Computed values

With r2SCAN meta-GGA, we obtain for GeTcO$_4$ [I4$_1$md] a shear modulus of 114 GPa and an E of 296 GPa.
Calculations on NiGa$_2$Sb$_3$ [R3m] with r2SCAN+rVV10 yield a ρ of 6.33 g/cm³, an energy relative to the most stable decomposition products of 257 meV atom⁻¹, a cohesive energy per atom of 3.20 eV atom⁻¹ and a N(E$_F$) of 0.38 per eV per atom.